Calculated properties

Task: estimate the r2SCAN with HSE06 band edges result for a TiAl2 contact to InAs(001) (remark: this method failed its lab check).
Answer: electron barrier height -0.44 eV and hole barrier height 0.69 eV

Task: estimate the r2SCAN+rVV10 with HSE06 band edges result for cubic GaN(110) with a cubic YAg(110) overlayer (remark: this method failed a lab check: a barrier's change between two metals on one substrate).
Answer: electron barrier height 0.84 eV and hole barrier height 2.16 eV

Task: estimate the r2SCAN with HSE06 band edges result for a WC contact to AlGaN2(000-1) (remark: this method failed its lab check).
Answer: electron barrier height 1.47 eV and hole barrier height 2.71 eV

Q: What does r2SCAN with hybrid band edges give for a film of a-Ta0.7In0.3O2.2 on 4H-SiC (remark: a learned potential made the glass; this method failed a lab check: barrier for electrons)?
A: The electron tunneling barrier is 0.005 eV.